| compound | space group | method | remark | result |
|---|---|---|---|---|
| rock salt YAs | - | DFT-PBE | - | electronic density of states near the Fermi level (within about 0.2 eV) 0.111 states/eV per atom; orientationally averaged unscreened plasma frequency 2.288 eV; ρ_0λ averaged over transport directions 65.00 10⁻¹⁶ Ω m² |
| VMnAg5 | Cm | DFT-PBE | not the ground state | net spin moment 0.97 μB/atom |
| CoFe3B2 | Fmm2, #42 | DFT-PBEsol | - | calculated band gap E_g 0.00 eV |
| TiSiO4 | Imm2, #44 | DFT-PBEsol | doubtful | average electron effective mass 4.60 m₀ |